Calculated properties

## interstitial carbon at the (111) twin boundary in NiSi (MnP structure type), one solute atom per 1.14 nm²
RPBE results
remark: not checked against measurements
segregation energy of the most favorable segregation site, with respect to an interstitial site in bulk NiSi (negative for binding): -1.47 eV

## interstitial C at the coincidence interface of Pnma NiSi(010) with Ta-terminated WC-type TaN(0001), one solute atom per 1.42 nm², matched at 5:19 surface cells, rotated by 7.4°, TaN strained by 3.5% and -3%
PBEsol results
remark: not checked against measurements; an idealized interface, with no sites tried inside the TaN
segregation energy of the most favorable segregation site, with respect to an interstitial site in bulk NiSi (negative for binding): -2.44 eV

## interstitial N at the coincidence interface of Pnma NiSi(010) with two sheets of graphene, one solute atom per 1.13 nm², matched at 4:21 surface cells, rotated by 12.6°, graphene strained by 2.4% and 1%
r2SCAN+rVV10 results
remark: not checked against measurements; an idealized interface, with no sites tried inside the graphene
segregation energy of the most favorable segregation site, with respect to an interstitial site in bulk NiSi (negative for binding): -3.02 eV